We ran PBEsol+DMFT on Sc2Co3Pt (space group R-3m) and found that its maximum dynamically screened moment of a d shell in the paramagnetic state is 0.350 μB and its largest instantaneous d-shell magnetic moment is 1.482 μB.
We ran PBEsol+DMFT on WTiO4 (110) (space group I41md) (7.1 Å film) and found that its maximum dynamically screened moment of a d shell in the paramagnetic state is 0.110 μB and its largest instantaneous d-shell magnetic moment is 1.287 μB.
We ran PBEsol+DMFT on the N_S defect (5-fold site) in RhCo8S8 (space group I4/mmm) (1 in 16) and found that its maximum dynamically screened moment of a d shell in the paramagnetic state is 0.186 μB and its largest instantaneous d-shell magnetic moment is 1.506 μB.
We ran PBEsol+DMFT on D019 MoCo3 and found that its maximum dynamically screened moment of a d shell in the paramagnetic state is 0.231 μB, its largest instantaneous d-shell magnetic moment is 1.766 μB and its QP mass enhancement is 1.528.